Calculated properties

When an O atom (bonded to 3 In and 1 Zn; 3.71 Å from the defect) at interstitial H (charge -1; as H on metal; nearest metals In at 1.8 Å, In at 2.1 Å, Zn at 2.9 Å, In at 3.4 Å and In at 3.5 Å) in low-density a-InGaZnO₄ (ρ = 5.53 g/cm³) is calculated with HSE06 on r2SCAN geometries (remark: such values missed their lab check; a learned potential made the glass; usually not the lowest form at this charge), the ¹⁷O quadrupole coupling C_Q (eQV_zz/h) is 2.91 MHz.